Simulation summary

| compound | space group | method | remark | formation energy from the elements [eV atom⁻¹] | measured |
|---|---|---|---|---|---|
| ordered Ga0.5Al0.5P | Pmm2 | r2SCAN-L | - | -0.62 | - |
| ZnSrO2 | R-3m | PBEsol+D3(BJ) | doubtful: it includes the strain energy of another functional's geometry | -2.07 | - |
| ZrV2C2 | Immm | r2SCAN+SOC | - | -0.79 | - |
| SrTeO4 | R-3m | N12 | - | -1.51 | - |
| YAlP2 | P3m1 | vdW-DF2 | - | -0.98 | - |
| Al2SrO4 | Pnma | r2SCAN+D3(BJ) | - | -3.22 | Al2SrO4 (P21): formation enthalpy = -2340.5 kJ/mol (298 K) |
| RbLiZnF6 | P312 | PBEsol | - | -1.98 | - |
| LiSi2As3 | Imm2 | r2SCAN | - | -0.27 | - |
| PbMg2H6 | P4/mmm | PBEsol | - | 0.07 | - |
| Na2FrAsSe4 | I-42m | PBEsol | - | -0.68 | - |
| Cu3Ta | P4/mmm | LDA | - | 0.37 | - |
| CdB2GeO6 | R-3 | PBEsol | - | -2.01 | - |
| Ga2InSi | Pmmm | SevenNet-l3i5 (machine-learned potential) | doubtful: it relaxed to a cell whose proportions differ from the given one's by over 8% | 0.20 | - |
| Lu2BaO4 | Fd-3m | HSE06 | - | -3.41 | - |
| Pd6GeSi2 | P-62m | PBEsol | - | -0.68 | - |
| Cu3La2Ge | Pmm2 | AM05 | - | -0.35 | - |
| PtMo | P21/m | PBEsol | - | -0.20 | - |
| Sn3Ge4S3Se4 | R3m | LDA | - | -0.36 | - |
| Ga3ZnTi3Ge2 | P-62m | HSE06 | doubtful: it includes the strain energy of another functional's geometry | -0.25 | - |
| SnCuNi2 | I-4m2 | HSE06 | doubtful: it includes the strain energy of another functional's geometry | -0.11 | - |
| HfAsSb | P4/nmm | TPSS | doubtful: it includes the strain energy of another functional's geometry | -0.46 | - |
| Ti2HfC | Cmmm | MACE-MPA-0 (machine-learned potential) | - | -0.45 | - |
| MgGeAsP | I212121 | r2SCAN+D3(BJ) | doubtful: it includes the strain energy of another functional's geometry | -0.37 | - |
| GaAgCaTe3 | Cm | PBEsol | - | -0.55 | - |
| TiTaZrSi6 | P2 | SCAN | - | -0.46 | - |
| PtPdRb4H4 | Cmmm | HSE06 | doubtful: it includes the strain energy of another functional's geometry | -0.33 | - |
| GaTiZr4 | P4/mmm | MACE-MPA-0 (machine-learned potential) | doubtful: it relaxed to a cell whose proportions differ from the given one's by over 8% | -0.15 | - |
| TiNiP | P63/mmc | LDA | - | -1.03 | - |
| V3HfCo4 | Im-3m | r2SCAN | - | -0.17 | - |
| Li2KCsTe2 | P4mm | PET-OMat-S (machine-learned potential) | - | -1.08 | - |
| YNi2GeP | I4mm | HSE06 | doubtful: it includes the strain energy of another functional's geometry | -0.96 | - |
| W2BaK2O8 | R-3m | optB86b-vdW | doubtful: it includes the strain energy of another functional's geometry | -2.57 | - |